Computed values

With PBEsol, we obtain for the Fe-Co-Ni compound FeCoNi (space group Imm2, No. 44) an average volume per atom of 10.7 Å3/atom. Calculations on the (11-20) surface of GePb3C3Sn (space group P3m1) (9.9 Å film) with AM05 yield a conduction band minimum below the vacuum level of 4.34 eV. Calculations on P substituting for S in Nb2CS2 (space group R-3m) (1 in 14) with r²SCAN+D3(BJ) yield an energy of substitution of 1.79 eV. Calculations on a neutral He interstitial in Nb2WMoSe8 (space group Pmm2) (24-atom cell, from the pure elements) with MACE-MPA-0 (machine-learned potential) (remark: doubtful: it includes the strain energy of another functional's geometry) yield a formation enthalpy of 0.66 eV.